Simulation summary

* AlScY4O9 (P2_1/c): r²SCAN cell volume per atom 14.1 Å^3/atom
* Al2CuNi (Fm-3m), (110) facet, 10.3 Å thin film: HISS DOS within ~0.2 eV of EF 0.283 states/eV per atom
* lithium superoxide (LiO2) (Pbca), (001) facet, 3.7 Å thin film: HSE06 computed electronic band gap 2.47 eV
* AuPt3Hf4 (Pm), substitutional nickel impurity at the gold site, 1 of 4 replaced: r2SCAN+rVV10 substitutional energy 0.18 eV
* Pt7Ni4 (P-1), (100) surface, 4.5 Å film: MEAM (force field) surface energy σ 2.03 J/m2
* Ca2CdAsBi (Cmc2_1): GW (G0W0 from PBEsol) computed electronic band gap 0.64 eV
* FeKFCl2 (P4/mmm), substitutional cesium impurity at the potassium site, 1 of 6 replaced: PBEsol+DMFT largest long-lived d-shell local moment in the paramagnetic state 3.880 Bohr magnetons, instantaneous d-shell moment (maximum over sites) 3.895 Bohr magnetons
* Al4N2PAs (P3m1), substitutional silicon impurity at the arsenic site, 1 of 4 replaced: rev-vdW-DF2 (remark: doubtful: it includes the strain energy of another functional's geometry) substitutional energy 1.04 eV
* AlMg3Sr4 (P4/mmm): HSE06 (remark: doubtful: it includes the strain energy of another functional's geometry) E_f -0.06 eV per atom
* Co2Pd2Ni3 (Imm2), (100) surface, 5.1 Å film: r²SCAN mean nearest-neighbour distance 2.413 angstrom, separation of the film's two opposite outermost atomic planes 4.053 angstrom, min. internuclear distance 2.360 angstrom
* TiGeO4, (100) film, about 9 Å thick (on the ordered crystal's own axes), with Sn for the outermost Ti: GGA-PBEsol electron affinity 4.81 eV
* Ti5Si (Cmmm): GGA-PBEsol (remark: doubtful: it relaxed to a cell whose proportions differ from the given one's by over 8%) computed electronic band gap 0.00 eV
* GaCuPdCa (R3m), neutral antisite palladium on the calcium sublattice, 32 atoms per supercell, pure elements as reference: GGA-PBEsol energy of formation 2.09 eV
* Pb2BaC2O6F2 (R-3m), 2D slab, layer count 3: HSE12s E_vac − E_VBM 6.10 eV
* ordered Sc0.2In0.8N (Cm): HSE06 E_f -0.28 eV per atom
* CoIr, (010) thin film, thickness ≈ 8 Å, indexed as {0001} in the underlying hexagonal cell, Pt substituted for the outermost Co: GGA-PBEsol net spin moment 0.40 μB per atom
* IrNaS2 (P-3m1), (11-20) facet, 9.1 Å thin film: HSE06 electron affinity 3.87 eV
* YCo4Sn6 (I-42m), (001) surface, 4.6 Å film: r²SCAN work function Φ 4.64 eV
* Hf4BN3 (Pm-3m), neutral N interstitial, 32-atom cell, from the pure elements: r²SCAN energy of formation 1.74 eV
* ordered GaP0.5Sb0.5 (Pmn2_1): HSE06 computed electronic band gap 0.60 eV
* TiVO4 (Imm2), (010) surface, 5.6 Å film: HSEsol net spin moment 0.17 μB per atom
* HfZn2O4 (Pbam), (010) facet, 9.6 Å thin film: r2SCAN+rVV10 electron affinity 2.83 eV
* Sn2HfS3Se3, neutral missing sulfur atom (next to 1 Hf and 2 Sn) in a sheet, supercell of 27 atoms: HSE06 computed largest energy gap near the Fermi level 1.101 eV
* Zn3CdS3Te (Cm), (010) facet, 9.9 Å thin film: HSE06 computed electronic band gap 2.67 eV
* Fr4HfTe4 (I-42m): GGA-PBEsol (remark: doubtful) electron band mass 0.37 m_0
* beta-InSe (P63/mmc), Hg substituting for In, 1 in 16: LDA computed E_LUMO − E_HOMO 0.000 eV
* In4Eu (C2/m), (100) facet, 11.1 Å thin film: r²SCAN net spin moment 1.42 μB per atom
* Mn3NaO6 (C2/m), substitutional fluorine impurity at the oxygen site (site 1 of 2), 1 of 18 replaced: r²SCAN (remark: doubtful: the cells may differ in a second way, such as a distortion that only some of them made, so their differences needn't come from the stated change) total spin magnetic moment of the cell 29 Bohr magnetons, largest local magnetic moment (spin contribution) 3.443 Bohr magnetons
* Sc2CF2 (P-3m1): HSE06+D3 computed electronic band gap 1.90 eV
* Cd4HgSeTe4 (I-4), As substituting for Te, 1 in 12: PET-OMAD-S (machine-learned potential) substitutional energy 1.03 eV
* GaCoSc2, (110) thin film, ≈9-Å-thick layer: HSE06 (remark: not the ground state; doubtful) work function Φ 3.74 eV
* ordered Ba0.75Ca0.25 (P4/mmm), (110) facet, 16.9 Å thin film: r²SCAN work function Φ 2.44 eV